Simulation summary

| formula | symmetry | case | method | remark | result |
|---|---|---|---|---|---|
| tetragonal zirconia | - | Ni-on-Zr substitution, using elemental reference phases for the atomic chemical potentials | HSE06 hybrid DFT | a hybrid suits this metal reservoir poorly; not checked against measurements | formation energy (charge +1, Fermi level at VBM) 8.40 eV |
| cristobalite-like germanium diselenide | I-42d | Pd interstitial, at the chemical-potential limit giving the lowest formation energy, Δμ(Pd) = -0.64 eV (elemental reference) | r²SCAN+rVV10 with HSE06 band edges | a lower state may be missing; not checked against measurements | formation energy (charge +2, Fermi level at VBM) 0.12 eV; formation energy (charge +1, Fermi level at VBM) 0.22 eV; formation energy (charge 0, Fermi level at VBM) 1.19 eV |
| cubic ordered Mg0.25Zn0.75Se | P-43m | W-on-Zn substitution, ordered phase of the alloy, optimal growth conditions for incorporation, chemical potentials of 0 eV (W) and -0.79 eV (Zn) relative to their elemental references | r²SCAN with HSE06 band edges | not checked against measurements | formation energy (charge +2, Fermi level at VBM) 0.64 eV; formation energy (charge +1, Fermi level at VBM) 2.01 eV; formation energy (charge -1, Fermi level at VBM) 6.74 eV; formation energy (charge -2, Fermi level at VBM) 9.76 eV; formation energy (EF = Eg/2) 3.27 eV |
| α-aluminum fluoride | R-3c | Ag interstitial, at the chemical-potential limit giving the lowest formation energy, Δμ(Ag) = 0 eV (elemental reference) | r²SCAN with HSE06 band edges | a lower state may be missing; an unsure finite-size correction; not checked against measurements | formation energy (charge +3, Fermi level at VBM) -3.45 eV; formation energy (charge +2, Fermi level at VBM) -4.16 eV |
| tetragonal ordered In0.5Al0.5P | P-4m2 | B-on-P substitution, optimal growth conditions for doping, B at -0.25 eV and P at -0.76 eV on a chemical-potential scale where the pure elements are 0 | r²SCAN with HSE06 band edges | not checked against measurements | formation energy (charge +4, Fermi level at VBM) 3.67 eV; formation energy (charge +3, Fermi level at VBM) 4.13 eV; formation energy (charge +2, Fermi level at VBM) 4.08 eV; formation energy (charge 0, Fermi level at VBM) 3.41 eV; formation energy (charge -1, Fermi level at VBM) 3.92 eV; formation energy (charge -2, Fermi level at VBM) 5.03 eV |
| α-quartz GeO2 | P3121 | Cd on Ge's site, in the growth that favours it most, with chemical potentials relative to the elements of -1.98 eV for Cd and -3.08 eV for Ge | r²SCAN with HSE06 band edges | not converged with the cell's size; an unsure finite-size correction; not checked against measurements | formation energy (charge +4, Fermi level at VBM) -0.37 eV |
| tetragonal hafnium silicate (HfSiO4) | I41/amd | K-on-Si substitution, optimal growth conditions for doping, K at -2.91 eV and Si at -7.1 eV on a chemical-potential scale where the pure elements are 0 | r²SCAN with HSE06 band edges | not converged with the cell's size; not checked against measurements | formation energy (charge +3, Fermi level at VBM) 4.41 eV; formation energy (charge +2, Fermi level at VBM) 5.07 eV; formation energy (charge +1, Fermi level at VBM) 6.39 eV; formation energy (charge 0, Fermi level at VBM) 8.70 eV; formation energy (charge -1, Fermi level at VBM) 11.11 eV; formation energy (charge -3, Fermi level at VBM) 17.39 eV |
| rhombohedral bismuth selenide | - | N interstitial, at the chemical-potential limit giving the lowest formation energy, Δμ(N) = -1.03 eV (elemental reference) | r²SCAN+rVV10 with HSE06 band edges | a lower state may be missing; not checked against measurements | formation energy (charge +2, Fermi level at VBM) 3.46 eV; formation energy (charge +1, Fermi level at VBM) 3.70 eV; formation energy (charge 0, Fermi level at VBM) 4.09 eV; formation energy (charge -1, Fermi level at VBM) 4.30 eV; formation energy (charge -3, Fermi level at VBM) 6.61 eV; formation energy (EF = Eg/2) 3.90 eV |